Computed values

* GeC2N4 (Pn-3m): DFT (r2SCAN) (remark: doubtful: the cell is unstable against strain in DFT) elastic stiffness c11 86.74 GPa, elastic stiffness c12 106.4 GPa, elastic stiffness c44 -29.23 GPa
* Ca2O4Pd (Fd-3m, #227): DFT (PBEsol) (remark: doubtful: the cell is unstable against strain in DFT) elastic stiffness c11 -264.4 GPa, elastic stiffness c12 304.8 GPa, elastic stiffness c44 25.49 GPa
* AlAu2CaGa (I-4m2, #119): SevenNet-0 (machine-learned potential) elastic stiffness c11 57.41 GPa, elastic stiffness c12 61.39 GPa, elastic stiffness c13 68.26 GPa, elastic stiffness c33 108.4 GPa, elastic stiffness c44 -101.0 GPa
* Al2OTi6 (P-3m1, #164): DFT (PBEsol) (remark: doubtful: the cell is unstable against strain in DFT) elastic stiffness c11 156.9 GPa, elastic stiffness c12 181.6 GPa, elastic stiffness c13 74.49 GPa, elastic stiffness c33 278.7 GPa, elastic stiffness c44 53.86 GPa
* SnHg3S4 (I-42m): PET-OMAD-S (machine-learned potential) elastic stiffness c11 59.13 GPa, elastic stiffness c12 53.93 GPa, elastic stiffness c13 49.35 GPa, elastic stiffness c33 55.09 GPa, elastic stiffness c44 -25.79 GPa
* MgZr2Ir3 (P4/mmm): PET-OMat-S (machine-learned potential) elastic stiffness c11 178.2 GPa, elastic stiffness c12 225.9 GPa, elastic stiffness c13 93.40 GPa, elastic stiffness c33 266.5 GPa, elastic stiffness c44 65.74 GPa
* Mo2CoNi2Si4 (P-3m1): SevenNet-l3i5 (machine-learned potential) elastic stiffness c11 266.8 GPa, elastic stiffness c12 200.2 GPa, elastic stiffness c13 173.3 GPa, elastic stiffness c33 272.2 GPa, elastic stiffness c44 -11.63 GPa
* Ca2Mg4Zn (R-3m, #166): PET-MAD-S 1.6 (machine-learned potential) elastic stiffness c11 62.67 GPa, elastic stiffness c12 15.80 GPa, elastic stiffness c13 16.44 GPa, elastic stiffness c33 56.82 GPa, elastic stiffness c44 -3.14 GPa
* KNbO9Rb2Ta2 (P3m1, #156): hybrid DFT (HSE06) elastic stiffness c11 238.4 GPa, elastic stiffness c12 84.33 GPa, elastic stiffness c13 46.58 GPa, elastic stiffness c33 241.3 GPa, elastic stiffness c44 25.56 GPa, highest Gamma-point phonon wavenumber of the calculated cell 888.1 cm⁻¹
* Al3As4S16Sc (I-4, #82): DFT (PBEsol) (remark: doubtful: the cell is unstable against strain in DFT) elastic stiffness c11 13.14 GPa, elastic stiffness c12 22.69 GPa, elastic stiffness c13 17.51 GPa, elastic stiffness c33 27.77 GPa, elastic stiffness c44 14.97 GPa
* palladium monosilicide (P4/nmm, #129): SevenNet-0 (machine-learned potential) elastic stiffness c11 122.0 GPa, elastic stiffness c12 142.4 GPa, elastic stiffness c13 152.8 GPa, elastic stiffness c33 302.5 GPa, elastic stiffness c44 -27.49 GPa
* magnesium orthovanadate (R-3m, #166): DFT (PBEsol) (remark: doubtful: the cell is unstable against strain in DFT) elastic stiffness c11 187.6 GPa, elastic stiffness c12 91.77 GPa, elastic stiffness c13 85.09 GPa, elastic stiffness c33 329.3 GPa, elastic stiffness c44 -60.89 GPa